Simulation summary

compound, symmetry, system, theory, result
wurtzite AlN, P63mc, "Be on Al's site next to S on N's site, charge +1, spin 1/2, about Cs symmetry, nucleus: N with 4 Al at 1.89 Å, 2.89 Å from the atom with the most spin", PBEsol on HSE06 geometries, a_iso(¹⁴N) 1.67 MHz; ¹⁴N anisotropic hyperfine constant b (A∥ = a + 2b) 2.67 MHz; ¹⁴N nuclear quadrupole coupling constant 0.26 MHz; spin density integrated over the atom's Voronoi cell 0.050 electrons
wurtzite GaN, -, "pair made of a Sc-for-Ga substitution and a N interstitial, charge 0, spin 1/2, about C1 symmetry, nucleus: N with 1 N at 1.34 Å, 2 Ga at 1.92 to 1.95 Å and 1 Sc at 2.16 Å, part of the defect, 1.34 Å from the atom with the most spin", hybrid DFT (HSE06), a_iso(¹⁴N) 4.91 MHz; ¹⁴N anisotropic hyperfine constant b (A∥ = a + 2b) 12.6 MHz; ¹⁴N nuclear quadrupole coupling constant -3.81 MHz; asymmetry parameter η 0.45; spin density integrated over the atom's Voronoi cell 0.219 electrons; site-projected net spin of s character (PAW sphere) 0.004 electrons